Simulation summary

1. gaseous HOI, name: hypoiodous acid: G0W0@ωB97X-D3(BJ)//ωB97X-D3(BJ) EB of occupied level 1 (numbered from the HOMO, degenerate levels grouped) 9.9 eV, EB of occupied level 2 (numbered from the HOMO, degenerate levels grouped) 10.3 eV, EB of occupied level 3 (numbered from the HOMO, degenerate levels grouped) 13.4 eV, EB of occupied level 4 (numbered from the HOMO, degenerate levels grouped) 13.9 eV, EB of occupied level 5 (numbered from the HOMO, degenerate levels grouped) 17.0 eV
2. ferroelectric lithium metaniobate (R3c, no. 161), point defect Bi_Nb: r²SCAN with HSE06 band edges (remark: such peaks were too low in GaN) luminescence peak if a centre of charge -2 captures a hole radiatively 1.93 eV
3. reaction Al(dmap)Cl2* → Al(dmap)Cl* + Cl* on Al-terminated Ni2Al3(10-11), dmap: 1-dimethylamino-2-propoxide: RPBE//rev-vdW-DF2 (remark: this method puts whole depositions too far uphill) reaction energy with each species adsorbed separately -0.52 eV
4. α-cristobalite SiO2(101) with 4.9 single silanols per nm², C atom (in a molecule with no bond to the surface; bonded to 3 H and Si; one of 3 alike) of intact adsorbed SiMe3(NH2), coverage 0.61 per nm²: r²SCAN+rVV10 C–H bond length 1.09 Å, C–Si bond length 1.86 Å, height above the topmost non-hydrogen atom of the adsorbate-free surface 2.9 Å
5. bare non-crystalline Al2O3, surface Al atom (bonded to 5 O; 2.4 Å below the adsorbate-free surface's top heavy atom) beside intact adsorbed acetic acid, coverage 0.90 per nm²: PBEsol ΔSCF on r²SCAN+rVV10 geometries (remark: one small patch, and a learned potential made the glass; at best metastable, as a reacted form is lower) Al 2p3/2 core-level shift with respect to the substrate line 0.18 eV
6. (-111) face of bare monoclinic ZrO2, ordered monolayer of the amine C6H7N (R-NH2 → RNH2*, R = phenyl), 2.25 molecules per nm², 1 per cell: rev-vdW-DF2 (remark: this kind of calculation missed its lab check; such changes were mostly too negative) ΔΦ (vacuum level shift, no band bending) -1.13 eV
7. indium gallium oxide (amorphous, 1 In per 2 Ga), O atom (of a hydroxyl; neighbours Ga at 1.90 Å (which has 4 O), Ga at 1.95 Å (5 O); H at 1.002 Å; 1.0 Å from the defect) at interstitial H (charge +1; as a hydroxyl; nearest metals Ga at 2.2 Å, Ga at 2.4 Å, Ga at 2.5 Å, In at 2.9 Å and Ga at 3.3 Å), 1 eV broadening, energy scale calibrated to ZnO's measured peak: r²SCAN with half a core hole (remark: not checked against measurements; a learned potential made the glass) oxygen K-edge photoabsorption cross section at peak 1 of 2 0.91 Mb, O K-edge absorption cross section at the 2nd of 2 peaks 1.38 Mb
8. pristine Co(0001), ordered monolayer of the alkyne C20H38 (R-C≡CH → RCC* + ½ H2, R = octadecyl), 3.81 molecules per nm², 1 per cell: r²SCAN+rVV10 on rev-vdW-DF2 geometries (remark: not checked against measurements) per-molecule reaction energy ΔEr (from the uncoated surface and gaseous reactant, ΔEr < 0 favorable) -3.42 eV, Φ_bare 5.11 eV
9. gallium zinc oxide (amorphous, 2 Ga per 1 Zn), Ga atom (bonded to 4 O; 3.98 Å from the defect) at an O vacancy holding one H (charge +1; as H on metal; the missing O was bonded to 2 Ga and 2 Zn; nearest metals Ga at 2.2 Å, Zn at 2.4 Å, Ga at 2.4 Å, Zn at 2.6 Å and Ga at 3.5 Å): r2SCAN (remark: not checked against measurements; a learned potential made the glass; without the cell's charged background, about 0.2 eV higher per unit of positive charge; with the core hole its sign may differ) initial-state Ga 1s binding energy relative to the average for gallium in the defect-free film -0.01 eV, initial-state Ga 1s core-level binding energy shift relative to the same atom in the defect-free structure -0.44 eV
10. polar orthorhombic (Pca21) Hf0.5Zr0.5O2 with Be on 3.12% of the cation sites and compensating vacancies on 1.56% of the O sites, (001) film at 0% biaxial strain, one quasi-random Zr16Hf15BeO63 cell, uniform polarization reversal through the tetragonal structure: LDA (remark: not checked against measurements; the tetragonal structure is distorted) transition-state energy for polarization switching, relative to the initial polar state 36.4 meV per formula unit, energy offset of the reversed-polarization state from the starting state, without dopant migration 15.0 meV per formula unit, spontaneous polarisation along c, taken as half the switched charge 47.8 μC/cm²
11. reaction SiH3N(CH3)2* → N(CH3)2* + SiH3* on Ru/Si-terminated CsCl-type RuSi(110) precovered with 12.3 O per nm², 0.97 nm² cell: harmonic transition-state theory on r²SCAN+rVV10//rev-vdW-DF2 (remark: the same calculation in rev-vdW-DF2 missed its lab check on clean surfaces' barriers; the surface itself rearranges; counts from the reactant's rearranged layer; the top may be too high, as its layer is in a higher form than the reactant's; the search may have missed a lower arrangement of the layer; may include a further rebuilding of the surface; may be too fast, as any rise to the separated fragments isn't counted) log10(reaction probability per collision from the gas) at 300 °C, site blocking by the layer ignored -22.6
12. 4H-SiC(0001), with one OH on each top Si atom, ordered monolayer of the aminosilane C10H12F5NSi (O-H* + R-SiMe2(NMe2) → O-SiMe2R* + HNMe2, R = pentafluorophenyl), 2.04 molecules per nm², 1 per cell: r²SCAN+rVV10 on rev-vdW-DF2 geometries (remark: this kind of calculation missed its lab check; on the hexagonally stacked one of this polytype's two terraces; such changes were mostly too negative; the uncoated slab has two close forms, which differ in work function) ΔΦ (vacuum level shift, no band bending) 0.76 eV
13. amorphous Ga-Zn oxide (Ga:Zn = 1:2), O atom (neighbours Ga at 1.85 Å (which has 4 O), Ga at 1.90 Å (4 O), Zn at 1.94 Å (4 O); 2.88 Å from the defect) at an O vacancy (charge +2; the missing O was bonded to 1 Ga and 3 Zn; nearest metals Zn at 2.1 Å, Ga at 2.3 Å, Zn at 2.5 Å, Zn at 2.7 Å and Zn at 2.9 Å), 1 eV broadening, energy scale calibrated to ZnO's measured peak: r²SCAN with a full core hole (remark: such values missed their lab check; a learned potential made the glass; includes a lasting rearrangement of the glass) O K-edge absorption onset at a cross section of 0.25 Mb 532.67 eV, centroid energy of the O K-edge absorption spectrum between 528 and 548 eV 538.80 eV, E_peak (O K-edge XAS, peak 1 of 2) 534.5 eV, energy of the 2nd of 2 peaks in the O K-edge XANES 537.6 eV
14. low-density a-InGaZnO4 model with ρ = 5.53 g·cm⁻³, O atom (bonded to 2 In and 1 Zn; 3.71 Å from the defect) at interstitial H (charge +1; as a hydroxyl; nearest metals In at 2.7 Å, In at 2.8 Å, In at 3.0 Å, Ga at 3.2 Å and Ga at 3.3 Å): r2SCAN (remark: not checked against measurements; a learned potential made the glass; includes a lasting rearrangement of the glass; without the cell's charged background, about 0.2 eV higher per unit of positive charge; with the core hole its sign may differ) initial-state O 1s binding energy relative to the average for oxygen in the defect-free film -0.34 eV, initial-state O 1s core-level binding energy shift relative to the same atom in the defect-free structure -0.17 eV
15. ferroelectric orthorhombic hafnium dioxide, Sr_Hf–Ta_Hf center, charge -2, spin 1/2, about C1 symmetry, nucleus: O with 3 Hf at 2.12 to 2.28 Å and 1 Ta at 2.15 Å, 2.15 Å from the atom with the most spin: r²SCAN on HSE06 geometries (remark: the electron may be partly the host's own) ¹⁷O quadrupole coupling constant -1.08 MHz, spin density integrated over the atom's Voronoi cell 0.038 electrons
16. bixbyite indium sesquioxide (Ia-3, no. 206), point defect Sc_In, C2-symmetric In site, charge +2, no free-carrier scattering, 1e20 defects/cm³: HSE06 (partly with r²SCAN force constants) + T-matrix and Boltzmann transport (remark: the same calculation in r2SCAN missed its lab check on dopants that give free carriers; the defect's scattering is probably a little low) average phonon-defect scattering rate at 0.5 THz 0.037 ns⁻¹, average phonon-defect scattering rate at 1 THz 0.56 ns⁻¹, average phonon-defect scattering rate at 1.5 THz 2.7 ns⁻¹, average phonon-defect scattering rate at 2 THz 8.5 ns⁻¹, average phonon-defect scattering rate at 3 THz 73 ns⁻¹, average phonon-defect scattering rate at 4 THz 82 ns⁻¹
17. β-Si3N4(0001) substrate with reactive-site densities of 6.0 NH2/nm² and 6.0 NH/nm², reaction N-H* + Cu(acac)2 → N-Cu(acac)* + Hacac (first ligand exchange), 1.50 nm² cell: RPBE//r²SCAN+rVV10 (remark: not checked against measurements) pre-reaction adsorption energy, negative when bound 0.50 eV, reaction energy from separated reactants to separated products 1.22 eV, energy change from the separated reactants to the separated products, at the energetically preferred site found 0.91 eV, pre-desorption reaction energy, from separated reactants to adsorbed products 1.55 eV, product desorption energy -0.33 eV
18. amorphous In-Ga oxide (In:Ga = 2:1), Ga atom (bonded to 5 O at 1.85 to 2.24 Å), defect-free, quenched sample 5: r²SCAN with semicore states (remark: such values missed their lab check; a learned potential made the glass) NQCC C_Q for Ga-71 18.2 MHz
19. rutile TiO2 (P42/mnm), Ni on Ti's site, net spin 1 μB at charge -1 and 2 μB at charge -2: HISS + one-dimensional multiphonon theory with HSE06 coupling (remark: depends on the cell's size; such values missed their lab check badly, and real capture can be far faster) direct multiphonon electron capture cross-section at 300 K, charge state -1 4.4e-20 cm²
20. a free-standing (100) film of 8 cation layers cut from rock salt (Fm-3m) AlN, 2×2 cell, with 2 H2O taken up on each face per 32 Å² cell: r²SCAN+rVV10 (remark: this method missed its lab check; it may have no barrier to the lower form; only metastable) surface energy per unit area (mean of both faces, relative to the crystal and free H2O at 0 K) -0.55 J/m², binding energy per adsorbed H2O relative to the pristine film (negative for favorable binding) -2.392 eV
21. dissociation of adsorbed SiH2I2 into SiH2I* and I* on Si-terminated CoSi2(111) bearing 1.8 PF3 per nm², 1.12 nm² cell: harmonic transition-state theory on RPBE//rev-vdW-DF2 log10 of the reverse rate constant in s⁻¹ at 300 °C, per site at unit coverages -0.4
22. amorphous mixed oxide of indium, gallium and zinc in the atomic proportions 2:3:1, In atom (bonded to 6 O at 2.05 to 2.37 Å), defect-free, quenched sample 6: LAK on r²SCAN geometries (remark: such values missed their lab check, which had only other elements; a learned potential made the glass) ¹¹⁵In quadrupolar coupling constant C_Q -294 MHz
23. single W adatom on a single pseudomorphic layer of Ir on Cu(111): PBEsol (remark: the same calculation in r2SCAN+rVV10 missed its lab check on metal adatoms; the adatom is metastable, as it's lower once it enters or rearranges the surface; the adatom is partly embedded, or the surface buckles under it; the added element's arrangement is assumed) atomic adsorption energy with respect to the isolated atom (negative means binding) -7.131 eV
24. reaction Ti(C6H6)2* → Ti(cyclo[CCHCHCHCHCH])(C6H6)* + H* on Si/Ti-terminated Ti5Si3(0001): RPBE//rev-vdW-DF2 (remark: the program warned about an electronic state) ETS − EIS, with the adsorbed reactant as initial state 0.33 eV, transition-state energy referenced to the vapor-phase reactant -0.17 eV